At the DFT-PBEsol level, a (0001) slab of Au-Mg compound Au3Mg2 [P-3m1, #164] (16.8 Å slab) shows a workfunction of 3.46 eV.
According to DFT-PBE, the (100) surface of tetragonal WSi2 [I4/mmm] (9.7 Å film) has a workfunction of 4.91 eV. Measurements on WSi2 (I4/mmm) find a work function of 4.7 eV (300 K).
At the DFT-PBEsol level, a (110) slab of Cu-In-Al compound Cu2InAl3 [Fmm2, #42] (8.6 Å slab) shows a workfunction of 4.26 eV.
According to DFT-PBE, a (001) slab of WGeSi [Cmcm, #63] (11.6 Å slab) has a workfunction of 4.39 eV.
According to RPBE, a (001) slab of tantalum hemicarbide [Pbcn, #60] (10.7 Å slab) has a workfunction of 3.44 eV.
According to DFT (LDA), a (001) film of MoCo2B4 (about 12 Å thick) has a workfunction of 5.39 eV.
According to optB88-vdW, a (110) slab of titanium tantalum carbide (TiTaC2) [P4/mmm, #123] (6.6 Å slab) has a workfunction of 4.01 eV.
According to DFT-PBE, a (001) slab of fcc indium (12.0 Å slab) has a workfunction of 3.88 eV. As measured, In (tetragonal, In type, I4/mmm) has a work function of 4.08 eV.
At the revPBE level, a (010) slab of Pt2GeSi [P21/m, #11] (3.6 Å slab) shows a workfunction of 4.75 eV.
At the DFT-PBEsol level, a (001) slab of C54-titanium disilicide (8.5 Å slab) shows a workfunction of 3.77 eV. Measurements on TiSi2 (Fddd) find a work function of 3.95 eV.
At the DFT-PBEsol level, a (110) slab of L10 PtMn (10.1 Å slab) (remark: not the ground state) shows a workfunction of 4.74 eV.
According to rev-vdW-DF2, an atomically thin sheet of CrAsSe4 [P2/m, #10] (1-layer) has a workfunction of 5.72 eV.
At the DFT-r2SCAN level, the (110) surface of RhCo4 [I4/m] (4.0 Å film) shows a workfunction of 4.21 eV.
At the DFT-PBEsol level, a (010) slab of Ta-Nb-Ru compound TaNb3Ru4 [Cmmm, #65] (17.8 Å slab) shows a workfunction of 4.47 eV.
At the DFT-PBE level, a (001) slab of Ni-Sn compound Ni3Sn4 [C2/m, #12] (10.2 Å slab) shows a workfunction of 4.29 eV.
According to DFT-PBE, a (010) slab of hafnium titanium molybdenum carbide (Hf2TiMoC4) [C2/m, #12] (7.9 Å slab) has a workfunction of 3.56 eV.